According to r2SCAN on HSE06 geometries, the Nb-Al pair (Nb_Sn–Al_Sn) in rutile tin(IV) oxide (P4_2/mnm, No. 136) (charge +1, spin 1/2, about Cs symmetry, nucleus: O with 1 Al at 2.03 Å and 2 Sn at 2.22 to 2.25 Å, with the most spin) (remark: in a test radical the isotropic part was over 25% off the all-electron value) has an isotropic ¹⁷O hyperfine constant A_iso of -84.0 MHz and an anisotropic ¹⁷O hyperfine coupling constant b (A∥ = a + 2b) of -103 MHz.